First-principles data

An O atom (in C5O5W; bonded to C, and to Si of the surface) of reacted W(CO)6 (split into C5O5W (on Si) and CO (on Si)) on bare Si(100) in the p(2×2) buckled-dimer reconstruction (coverage 0.85 per nm²) was studied in r²SCAN+rVV10 (remark: other products may be lower), where its oxygen–carbon bond length equals 1.20 Å, its interatomic distance of the O-Si bond (adsorbate to substrate) equals 1.90 Å and its vertical distance above the highest heavy atom of the adsorbate-free surface equals 1.2 Å.
An O atom (in a molecule with no bond to the surface; bonded to C; accepting 2 H bonds from O) of intact adsorbed benzaldehyde on α-cristobalite SiO<sub>2</sub>(101) with 4.9 Q³ silanols/nm² (coverage 0.61 per nm²) was studied in r²SCAN+rVV10, where its oxygen–carbon bond length equals 1.23 Å, its closest H···acceptor contact distance in hydrogen bonds received from O–H groups equals 1.71 Å and its vertical distance above the highest heavy atom of the adsorbate-free surface equals 1.3 Å.